Computed values

When gaseous CH2OH (name: hydroxymethyl radical) is calculated with binary-encounter-Bethe (BEB) theory on G0W0 levels//ωB97X-D3(BJ) (remark: not checked against measurements), the electron-impact TICS at 10 eV is 0.168 Å², the electron-impact TICS at 12 eV is 0.336 Å², the electron-impact TICS at 15 eV is 0.669 Å², the electron-impact TICS at 20 eV is 1.55 Å², the electron-impact TICS at 30 eV is 3.06 Å² and the electron-impact TICS at 50 eV is 4.44 Å².
When gaseous MoOCl(OEt) (name: chloro(ethoxo)oxomolybdenum) is calculated with binary-encounter-Bethe (BEB) theory on G0W0 levels//ωB97X-D3(BJ) (remark: not checked against measurements), the electron-impact TICS at 10 eV is 0.144 Å², the electron-impact TICS at 12 eV is 0.553 Å², the electron-impact TICS at 15 eV is 2.34 Å², the electron-impact TICS at 20 eV is 6.09 Å², the electron-impact TICS at 30 eV is 11.4 Å² and the electron-impact TICS at 50 eV is 16.0 Å².
We ran binary-encounter-Bethe (BEB) theory on G0W0 levels//ωB97X-D3(BJ) on gaseous TeCl(OSiMe3) (name: chloro(trimethylsiloxo)tellurium) (remark: not checked against measurements) and found that its electron-impact TICS at 10 eV is 0.510 Å², its electron-impact TICS at 12 eV is 1.32 Å², its electron-impact TICS at 15 eV is 3.97 Å², its electron-impact TICS at 20 eV is 9.47 Å², its electron-impact TICS at 30 eV is 16.8 Å² and its electron-impact TICS at 50 eV is 22.3 Å².
We ran binary-encounter-Bethe (BEB) theory on Hartree-Fock orbitals with an ωB97M-V threshold on gaseous Pd(OH)2 (name: dihydroxopalladium) (remark: not checked against measurements; its ionization threshold is unsure) and found that its electron-impact TICS at 10 eV is 0.00202 Å².
We ran binary-encounter-Bethe (BEB) theory on G0W0 levels//ωB97X-D3(BJ) on gaseous Zn(OiPr)2 (name: diisopropoxozinc) (remark: not checked against measurements) and found that its electron-impact TICS at 10 eV is 0.0339 Å², its electron-impact TICS at 12 eV is 0.653 Å², its electron-impact TICS at 15 eV is 2.54 Å², its electron-impact TICS at 20 eV is 7.33 Å², its electron-impact TICS at 30 eV is 14.6 Å² and its electron-impact TICS at 50 eV is 21.2 Å².
We ran binary-encounter-Bethe (BEB) theory on G0W0 levels//ωB97X-D3(BJ) on gaseous AsH2(vinyl) (name: vinylarsine) (remark: not checked against measurements) and found that its electron-impact TICS at 10 eV is 0.0312 Å², its electron-impact TICS at 12 eV is 0.635 Å², its electron-impact TICS at 15 eV is 2.06 Å², its electron-impact TICS at 20 eV is 4.46 Å², its electron-impact TICS at 30 eV is 7.74 Å² and its electron-impact TICS at 50 eV is 9.96 Å².
When gaseous LaOF (name: fluorooxolanthanum) is calculated with binary-encounter-Bethe (BEB) theory on G0W0 levels//ωB97X-D3(BJ) (remark: not checked against measurements), the electron-impact TICS at 10 eV is 0.316 Å², the electron-impact TICS at 12 eV is 1.03 Å², the electron-impact TICS at 15 eV is 2.31 Å², the electron-impact TICS at 20 eV is 4.09 Å², the electron-impact TICS at 30 eV is 6.46 Å² and the electron-impact TICS at 50 eV is 8.78 Å².
We ran binary-encounter-Bethe (BEB) theory on G0W0 levels//ωB97X-D3(BJ) on gaseous Pd(CO) (name: carbonylpalladium) (remark: not checked against measurements) and found that its electron-impact TICS at 10 eV is 0.439 Å², its electron-impact TICS at 12 eV is 1.38 Å², its electron-impact TICS at 15 eV is 2.65 Å², its electron-impact TICS at 20 eV is 4.68 Å², its electron-impact TICS at 30 eV is 7.46 Å² and its electron-impact TICS at 50 eV is 9.75 Å².